crystal, space group, functional, shortest distance from In to its first shell of neighbours [Å], longest distance from In to its first shell of neighbours [Å]
YScIn2N4, No. 12, r2SCAN meta-GGA, 2.299, 2.430
In2Te, No. 12, DFT (PBEsol), 3.028, 3.173
ordered Cs0.5K0.5InO, No. 8, HSE06 hybrid DFT, 2.183, 2.308